[PBE] ScGaN2 (space group P3m1), (11-20) face, t_film = 5.1 Å: surface energy = 1.40 J/m²
[PBEsol] Ga2Al3As4Sb (space group R3m), (11-20) face, t_film = 6.1 Å: surface energy = 0.74 J/m²
[PBEsol] Co2AgCu (space group Cm), (010) face, t_film = 3.9 Å: surface energy = 1.92 J/m²
[PW91] PtCu (space group P-6m2), (11-20) face, t_film = 4.1 Å (remark: doubtful: it includes the strain energy of another functional's geometry): surface energy = 2.12 J/m²